compound  symmetry  system  theory  remark  result
Ni2SiGe  Pmc21  -  PBE  -  N(E) within ~0.2 eV of EF 0.279 states/eV per atom
ordered Ge1.5Si1.5N4  P-6  under biaxial strain of +2% in the (0001) plane, other dimensions fixed  GLLB-SC  -  calculated bandgap 4.47 eV
intermetallic Cu2IrGa  Fm-3m  -  PET-OMat-S (machine-learned potential)  -  E_f 0.02 eV per atom
NbW2  I4/mmm  +1.6% biaxial strain in the (001) plane  PBEsol  -  calculated bandgap 0.00 eV
GeSi4C5  R3m  -  PET-OMAD-S (machine-learned potential)  -  cell volume per atom 11.1 Å³/atom
VMoGe2Si2  F222  keeping the TiMoGe2Si2 lattice  PBEsol  -  N(E) within ~0.2 eV of EF 0.589 states/eV per atom
α-diplatinum silicide  -  ε_biax = -1% in the (001) plane  PBEsol+SOC  -  N(E) within ~0.2 eV of EF 0.240 states/eV per atom; average Fermi velocity 10.34 10⁵ m/s
BaGaGeH  P3m1  -  MACE-MPA-0 (machine-learned potential)  -  bulk modulus B 40 GPa
MgZn2O3  P3m1  -0.75% biaxial strain in the (10-10) plane  LDA  -  hole eff. mass (directional harmonic avg.) 0.800 m0
magnesium gallium vanadium phosphide (Mg2GaVP4)  I-4  ε_biax = +2% in the (100) plane  r2SCAN  without LO-TO splitting  ω_max(Γ) 411 cm⁻¹
Mo2N  I41/amd  +2% uniaxial strain along [001], other dimensions held  LDA  -  mean nearest-neighbour (NN) spacing 2.082 Å; d_min(N–first shell) 2.082 Å; maximum first-shell bond length around nitrogen 2.096 Å
SnGeSi2O8  Imm2  ε_biax = -1% in the (010) plane  BLYP  -  effective mass of electrons 0.34 m0